Calculated properties

At the optB88-vdW//r²SCAN+rVV10 level, the reaction Hf(NEtMe)4 → C12H31HfN4* + H* (by C-H scission; Hf(NEtMe)4 = tetrakis(ethylmethylamido)hafnium) at a full inhibitor layer of butylphosphonic acid (bound by BuPO3H2 → PC4H10O3* + ½ H2; 5.4 per nm²), less one molecule per cell, on clean (110) surface of tungsten (in-plane cell area 1.48 nm²) (remark: not checked against measurements; a higher saddle may lie on the way; an unconfirmed saddle; the reference layer relaxed to a lower form) shows a ΔETS (vs. separated reactants) of 1.80 eV, an activation barrier from the adsorbed state of 2.77 eV and a transition-state destabilization by the inhibitor (positive if raised), inhibited minus uninhibited surface at their respective best sites of 4.52 eV.
At the optB88-vdW//r²SCAN+rVV10 level, the reaction O-[C3H9Si]* + Ru(acac)2(CO)2 → O-Ru(acac)(CO)2* + [C3H9Si]acac (Ru(acac)2(CO)2 = bis(acetylacetonato)dicarbonylruthenium) at a full inhibitor layer of (dimethylamino)trimethylsilane (bound by SiMe3(NMe2) + H* → SiC3H9* + C2H7N; 0.7 per nm²) on methylated a-SiO2 slab modeling SiOCH, bearing 2.8 Si-CH3 groups and 1.4 OH groups per nm² (in-plane cell area 1.45 nm²) (remark: not checked against measurements; one patch of a glass that a learned potential made; the slab may have a lower form) shows a ΔETS (vs. separated reactants) of 2.15 eV, an activation barrier from the adsorbed state of 3.46 eV, a reaction energy to the adsorbed products, relative to the separated reactants of 1.52 eV and a reaction energy from the separated reactants to the separated products of 1.76 eV.
According to ωB97M-V//r²SCAN+rVV10, the reaction Mo(CO)6 → Mo(CO)5* + CO at a full inhibitor layer of benzenethiol (bound by PhSH + NH2* → C6H5S* + NH3; 3.4 per nm²), less one molecule per cell, on a-Si3N4 with 4.3 NH2/nm² and 4.3 NH/nm² (in-plane cell area 1.16 nm²) (remark: not checked against measurements; an unconfirmed saddle; its edge-sharing tetrahedra may be unusually reactive; one patch of a glass that a learned potential made; the slab has a lower form) has a ΔETS (vs. separated reactants) of 0.94 eV, an activation barrier from the adsorbed state of 1.47 eV and a transition-state destabilization by the inhibitor (positive if raised), inhibited minus uninhibited surface at their respective best sites of 0.38 eV.
At the rev-vdW-DF2//r²SCAN+rVV10 level, the reaction [C5HF6O2]* + Hf(NMe2)4 → NMe2* + [C5HF6O2]Hf(NMe2)3* (Hf(NMe2)4 = tetrakis(dimethylamido)hafnium) at a full inhibitor layer of hexafluoroacetylacetone (enol) (bound by Hhfac → C5HO2F6* + ½ H2; 2.5 per nm²) on clean (0001) surface of ruthenium (in-plane cell area 1.57 nm²) (remark: not checked against measurements; from a constrained structure, not a true saddle) shows a ΔETS (vs. separated reactants) of 2.41 eV and an activation barrier from the adsorbed state of 3.14 eV.